With GGA-PBE, we obtain for ordered Na$_{0.6}$Li$_{0.4}$F (I4/mmm) a computed band gap of 6.20 eV.